Simulation summary

When AlH(CH3)2(ads) → AlH(CH3)(ads) + CH3(ads) on the Al-terminated (110) surface of Al3Ta at a N(CH3)2 precoverage of 3.6 nm⁻² (1.4 nm² cell) is calculated with optB88-vdW//rev-vdW-DF2 (remark: the same calculation in rev-vdW-DF2 missed its lab check on clean surfaces' barriers; the layer rearranges into a higher form than its reference, and a lower one may exist; only an estimate, as no saddle converged), the reaction barrier measured from the adsorbed reactant is 0.19 eV and the transition-state energy relative to that on the clean surface, both referenced to the gas phase is 0.29 eV. We ran ωB97X-D3(BJ) on gaseous Ti(CH3O)2I2 and found that its μ is 4.48 D. When the transition state of the gas-phase protolysis MoH2(EtCp)2 + CH3OH → MoH2(CH3O)(EtCp) + EtCpH (singlet path; EtCpH: 1-ethylcyclopentadiene) is calculated with ωB97X-D3(BJ), the imaginary frequency magnitude is 1272 1/cm and the q_Hirshfeld (first reactant fragment) is 0.09 e. When an Ag_Sn center in rutile tin dioxide (charge 0, spin 1/2, about C2h symmetry, nucleus: Sn with 6 O at 2.06 to 2.07 Å, 5.73 Å from the atom with the most spin, mean of 4 alike) is calculated with DD-PBE0 on HSE06 geometries, the spin density integrated over the atom's Voronoi cell is 0.000 electrons. We ran DD-r²SCAN on the Te_As–As_Ga pair in gallium arsenide (GaAs) (in its lowest form at each charge) and found that its lowest principal elastic dipole moment at charge 0 (positive sign: defect expands the lattice) is 8.7 eV, its median of the three elastic dipole tensor eigenvalues for the defect with charge 0 (positive when the crystal tends to expand) is 8.7 eV and its largest eigenvalue of the defect force-dipole tensor at charge 0 (positive when the defect expands the lattice) is 9.3 eV. When interstitial O near the interface of amorphous Al2O3 on bixbyite In2O3(001) (0.0 Å into the amorphous Al2O3 from interface 2, bonded to 1 Al + 1 In + 1 O at charge +2, bonded to 4 In at charge -2) is calculated with r2SCAN meta-GGA (remark: one site in one model; not converged with the cell's size; the same calculation in HSE06 missed its lab check), the defect effective U parameter centered on charge state +1 is 0.06 eV. We ran harmonic transition-state theory on RPBE//rev-vdW-DF2 on the elementary step CH3CHCHC* + * → CH3CCHC* + H* on Rh(100) and found that its log10 of the forward rate coefficient in s⁻¹ at 200 °C is 4.3, its log10 of the forward rate coefficient in s⁻¹ at 300 °C is 5.8, its log10 of the forward rate coefficient in s⁻¹ at 400 °C is 6.8 and its log10(k_rev/s⁻¹) at 300 °C, per site at unit coverages is 7.1. When an O atom (bonded to 1 In and 2 Zn; 3.63 Å from the defect) at an O vacancy holding one H (charge +1; as H on metal; the missing O was bonded to 4 In; nearest metals In at 2.1 Å, In at 2.2 Å, In at 2.4 Å, In at 2.7 Å and Zn at 3.0 Å) in non-crystalline In–Ga–Zn oxide with [In]:[Ga]:[Zn] = 2:1:3 is calculated with r2SCAN meta-GGA (remark: such values missed their lab check; a learned potential made the glass), the electric quadrupole coupling constant C_Q of the O-17 nucleus is 5.32 MHz and the quadrupolar asymmetry parameter ηQ is 0.83. We ran r2SCAN meta-GGA on a Pt_i center in ζ-niobium(V) oxide and found that its shortest Pt–O bond length, q = +6 is 1.90 angstrom, its shortest Pt–O bond length, q = +5 is 1.92 angstrom, its shortest Pt–O bond length, q = +4 is 1.98 angstrom and its shortest Pt–O bond length, q = +2 is 1.99 angstrom. We ran PW6B95-D3(BJ)//ωB97X-D3(BJ) on the reactant complex of the gas-phase ligand exchange TiH3Cl + BH3 → TiH4 + BH2Cl (singlet) (remark: not checked against measurements) and found that its relative enthalpy ΔH at 298 K (isolated reactants taken as zero) is -250.6 kJ mol⁻¹. We ran PBE0-D4//rev-vdW-DF2 on solid Tl(acac) (molecular crystal, space group Iba2, 4 formula units per primitive cell) (remark: the same calculation in rev-vdW-DF2 missed its lab check on differences between like compounds; melting and decomposition are ignored; this method overstates metal-organics' vapor pressures, on average over tenfold; the molecule's bonding changes as it leaves the crystal) and found that its log10 VP (Pa, 25 °C) is -3.7, its log10 VP (Pa, 75 °C) is -1.0, its log10 VP (Pa, 125 °C) is 1.0, its log10 VP (Pa, 175 °C) is 2.5 and its sublimation temperature T_sub at a vapour pressure of 1 mmHg is 433 K. When a surface N atom (bonded to H and 2 Si; 0.3 Å below the adsorbate-free surface's top heavy atom) beside reacted C2H6 (split into C2H5 (on Si) and H (on N)) on pristine β-Si3N4(0001) (coverage 0.67 per nm²) is calculated with r²SCAN+rVV10 (remark: the surface is metastable, as it has a lower form; other products may be lower), the bond length d(N-H) is 1.02 angstrom, the smallest bonded N–Si distance is 1.67 angstrom and the max. N-Si bond distance is 1.76 angstrom. When the elementary step SiCl2F* → SiCl2* + F* at the Co/Si-terminated (110) surface of CoSi2 is calculated with r²SCAN+rVV10//rev-vdW-DF2 (remark: the same calculation in rev-vdW-DF2 missed its lab check), the reaction barrier measured from the adsorbed reactant is 0.48 eV. When a W atom (bonded to 1 N at 1.90 Å, 1 O at 1.94 Å and 5 W at 2.61 to 3.27 Å; bonded to the added N; in the electrode's outer plane that the polarization points towards) at interstitial N (in the electrode's outer plane that the polarization points towards) in a stack of W(001)/Hf0.5Zr0.5O2 (orthorhombic)/W(001) + 6.0 O/nm² is calculated with LAK ΔSCF on r²SCAN geometries (remark: atoms' shifts narrowly missed their lab check; one small model of the interface; the stack has a lower, rebuilt form; atoms move off their sites), the W 4f binding energy shift with respect to the same atom without the defect is 0.48 eV. We ran r2SCAN meta-GGA on a Zn atom (bonded to 3 O; to 4 O without the defect; 2.27 Å from the defect) at an O vacancy (charge +2; the missing O was bonded to 4 Zn; nearest metals Zn at 2.3 Å, Zn at 2.5 Å, Zn at 2.7 Å, Zn at 2.7 Å and Ga at 3.3 Å) in amorphous gallium zinc oxide with an atomic Ga:Zn ratio of 1:1 (remark: not checked against measurements; a learned potential made the glass; without the cell's charged background, about 0.2 eV higher per unit of positive charge; with the core hole its sign may differ) and found that its Zn 1s binding energy shift in the initial-state approximation, relative to the Zn mean in the pristine film is 0.94 eV and its initial-state Zn 1s core-level binding energy shift relative to the same atom in the defect-free structure is 0.56 eV. We ran ωB97M-V/C-PCM//B3LYP-D4 on hydrolytic Ge–N bond scission by H2O in aqueous solution (oxidised germanium nitride surface modelled as a GeF3-NHGe(OH)3 cluster) (3 further explicit waters, in pure water, associative path) (remark: this method missed its lab check; in ωB97M-V/SMD it lies below a neighboring minimum, so is no barrier from that side) and found that its ΔG(separated reactants → TS2) at 25 °C (H transfer) is -23.4 kJ mol⁻¹. When one impact of a neutral 25 eV Xe atom on Br-passivated 2×1 Si(100) surface with each dimer atom capped by a single Br (incident along the normal, on a line that passes 0.93 Å from Br 2.1 Å above the top and 0.70 Å from Si at the top, slab at 0 K, depths below the host's highest atom, negative above it) is calculated with r²SCAN molecular dynamics (remark: one trajectory, not a mean), the lattice kinetic energy of the slab at time 1.3 fs is 0.00 eV, the lattice kinetic energy of the slab at time 11.6 fs is 0.00 eV, the lattice kinetic energy of the slab at time 22.3 fs is 0.01 eV, the lattice kinetic energy of the slab at time 33.3 fs is 0.15 eV, the lattice kinetic energy of the slab at time 45.7 fs is 3.10 eV and the lattice kinetic energy of the slab at time 48.7 fs is 4.96 eV. When the band of the antisymmetric deformation of CH3 bonded to Si (6 modes per cell) at the reacting site before the step O-SiMe3* + BCl3 → O-BCl2* + SiMe3Cl (earlier: SiMe3(NMe2) binds at O-H and loses NMe2 as HNMe2) on α-cristobalite SiO2(101) slab bearing 4.9 single silanols (≡Si-OH) per square nanometer of surface (1.6 nm² cell) is calculated with DFT (PBEsol) (remark: such values missed their lab check in r2SCAN+rVV10), the intensity-weighted average harmonic wavenumber is 1389 1/cm. We ran HISS on a Sb_Y center in C-type yttria (on the Y site with 6 O neighbours at a mean 2.28 Å, net spin 1 μB at charge -3 and 0 μB at charge -4) (remark: it has rearranged away from the named sites; one charge is never the lowest (negative U); the same atoms are lower as another defect; such values missed their lab check) and found that its E_opt (vertical), electron photoionization to the conduction band from charge -4 is 1.77 eV. When trisilylamine adsorbed on amorphous HfO2 with 6.7 F per nm² (coverage 0.84 per nm², intact) is calculated with HSE06-D3//r²SCAN+rVV10 (remark: not checked against measurements; one small patch, and a learned potential made the glass; the surface is metastable, as it has a lower form), the electronic adsorption energy ΔE_ads, exothermic negative is -1.31 eV. When InAlP2 (P-4m2) with Sn on 12.5% of the In sites (1.4×10²¹ cm⁻³) (ordered alloy, periodic array of neutral dopants, at the undoped r2SCAN lattice, no spin-orbit coupling) is calculated with r2SCAN meta-GGA (remark: the same calculation in HSE06 missed its lab check), the computed ΔEg on doping (host-like band edges) is -0.054 eV. We ran B3LYP-D4/C-PCM on the first intermediate in the aqueous cleavage of the Si-N bond of Si(OSiH3)(NH2)2-NHSiH3 (a cluster model of silicon oxynitride) by H2PO4⁻ (3 further explicit waters, etchant at 1 mol/L, associative path; at this point: adduct) and found that its Si–N distance to the leaving group is 1.733 angstrom. When Mg-doped wurtzite ZnS with Mg on 41.7% of cation sites (stress-free, one quasi-random Zn28Mg20S48 cell, single domain) is calculated with DFT-LDA (remark: not checked against measurements), the e33 piezoelectric coefficient is 0.42 C/m2, the e31 piezoelectric coefficient is -0.23 C/m2, the e15 piezoelectric coefficient is -0.17 C/m2 and the e31,f piezoelectric coefficient of a substrate-clamped film is -0.40 C/m2. When a Se_P center in AlInP2 in P-4m2 (in the growth that favours it most, with chemical potentials relative to the elements of -0.83 eV for Se and -0.22 eV for P) is calculated with r²SCAN with HSE06 band edges + a hydrogenic model with r²SCAN's band mass (remark: not checked against measurements), the formation energy at the VBM for charge state 0 is 1.40 eV. We ran r2SCAN meta-GGA on an In atom (bonded to 5 O and 1 H; to 6 O without the defect; 2.30 Å from the defect) at interstitial H (charge -1; as H on metal; nearest metals In at 1.8 Å, In at 2.1 Å, In at 2.3 Å, In at 2.8 Å and In at 3.5 Å) in amorphous indium gallium oxide with an atomic In:Ga ratio of 3:1 (remark: not checked against measurements; a learned potential made the glass; usually not the lowest form at this charge; without the cell's charged background, about 0.2 eV higher per unit of positive charge; with the core hole its sign may differ) and found that its In 1s binding energy shift in the initial-state approximation, relative to the In mean in the pristine film is -0.19 eV and its initial-state In 1s core-level binding energy shift relative to the same atom in the defect-free structure is 0.01 eV. We ran r2SCAN meta-GGA on the Li_i–Al_Ge pair in germanium (Ge) (at the measured lattice, charge 0, C3v symmetry, local vibrational mode: the highest of 4, shared by the defect's Al and Li) and found that its ω_harm is 451 1/cm, its harmonic vibrational frequency (64-site supercell, single k-point) is 460 1/cm and its harmonic frequency with ⁶Li replacing ⁷Li at the defect's Li site is 461 1/cm. When gaseous ZrF4(py) (name: tetrafluoro(pyridine)zirconium) is calculated with binary-encounter-Bethe (BEB) theory on G0W0 levels//ωB97X-D3(BJ) (remark: not checked against measurements), the maximum total ionisation cross section by electron impact is 20.7 Å² and the energy of the electron-impact ionisation cross-section maximum is 93 eV. We ran RPBE//r²SCAN+rVV10 on the reaction F* + BF2* → BF3 (ligand's removal by a reducing agent's fragment; following BF3 → BF2* + F*; the grafted B is bonded to two Cu of the surface) on pristine Cu(111) surface (0.88 nm² cell) (remark: not checked against measurements) and found that its ΔE to the non-interacting products (reaction energy) is -1.85 eV, its reaction energy ΔE before by-product desorption, products adsorbed is -1.68 eV and its desorption energy of the gaseous product is -0.17 eV. When a Ti_Ge center in Ge4S3Se in P-1 (an ordered alloy, on the 2i site with 3 S neighbours at a mean 2.44 Å) is calculated with HSE06 hybrid DFT (remark: less sure for a partly filled d or f shell; this method missed its lab check), the (+/0) CTL above the VBM is 0.64 eV and the (+/0) CTL below the CBM is 0.99 eV. We ran HSE06 (partly with r²SCAN force constants) + T-matrix and Boltzmann transport on Mo on Si's site in 4H-SiC in P63mc (4H polytype, quasi-cubic (k) Si site, charge +1, 1 unpaired electron, no free-carrier scattering, 1e20 defects/cm³, averaged over directions) (remark: the same calculation in r2SCAN missed its lab check on dopants that give free carriers; the defect's scattering is probably a little low; leaves out scattering by the defect's spin or reorientation; rough, as its electronic state depends on the k-points; the force constants are rough) and found that its phonon thermal conductivity at 300 K with defect-induced force-constant changes but no mass difference is 259 W/mK. We ran DFT-LDA on non-polar orthorhombic (Pbcn) HfO2 with Ca on 3.12% of the cation sites and Nb on 6.25% of the cation sites (stress-free, one quasi-random Hf29Nb2CaO64 cell) (remark: not checked against measurements) and found that its ΔE vs. Pca2_1 is 121.1 meV per formula unit. We ran ωB97X-D3(BJ) on the pre-reaction complex for the gas-phase abstraction reaction Hf(CH3O)4 + CH3 → Hf(CH3O)3(HCHO) + CH4 (doublet) and found that its S_rel (298 K, 1 bar, separated reactants as zero) is -112.1 J/(mol K), its additional inter-reactant Hf–C bond distance is 3.05 angstrom, its Mayer bond order of the additional Hf–C bond between the two reactants is 0.18, its q_Hirshfeld (first reactant fragment) is -0.09 e and its α minus β electron population on the first reactant's atoms is 0.11.